diamond cubic elemental silicon, substitutional N impurity paired with the H interstitial, charge 0, atom: N with 3 Si at 1.83 to 1.84 Å, part of the defect; PBEsol ΔSCF on r2SCAN geometries (remark: such values missed their lab check; one k-point can split like atoms by about 0.3 eV); N 1s core-level binding energy shift relative to substitutional N on the Si site in charge state -1: 0.49 eV
am-SiO2 with a surface OH concentration of 4.1 per nm², N atom (in a molecule with no bond to the surface; bonded to 2 C and Si; accepting an H bond from O; one of 2 alike) of intact adsorbed SiMe2(NMe2)2, adsorbate coverage of 0.69 per nm²; r2SCAN ΔSCF on r2SCAN+rVV10 geometries (remark: not checked against measurements; one small patch, and a learned potential made the glass; the surface is metastable, as it has a lower form); N 1s CLS (ref.: N bonded to 2 C and 1 Si in BDMADMS gas): 1.02 eV; initial-state contribution to the N 1s core-level shift relative to N bonded to 2 C and Si in gas-phase SiMe2(NMe2)2: 1.68 eV; N 1s final-state shift referenced to N bonded to 2 C and Si in the free Me2Si(NMe2)2 molecule: -0.66 eV
β-Si3N4(0001) (6.0 NH2/nm², 6.0 NH/nm²), N atom (in C7H13HfN2; bonded to 2 H and Hf; donating an H bond to N) of the adsorbed product of the step N-Hf(C5H5)(NMe2)2* + NH3 → N-Hf(C5H5)(NH2)(NMe2)* + HNMe2 (earlier: HfCp(NMe2)3 binds at N-H and loses NMe2 as HNMe2), adsorbate coverage of 0.67 per nm²; HSE06 ΔSCF on r2SCAN+rVV10 geometries (remark: not checked against measurements; the product may have lower forms); ΔE_B(N 1s) relative to N bound to 3 H in NH3(g): -4.13 eV
SiO2-on-Si3N4 structure, N atom (bonded to 4 Si at 1.76 to 1.98 Å; 1.9 Å from the defect's centre; 3.5 Å into the amorphous Si3N4 from the interface) at a Si dangling bond (backed by two N and one O) (charge +1; 1.9 Å into the amorphous Si3N4 from the interface) in a stack; r2SCAN ΔSCF on HSE06 geometries (remark: atoms' shifts narrowly missed their lab check; one small model of the interface); ΔBE(N 1s) vs. the interior mean of defect-free amorphous Si3N4: 2.10 eV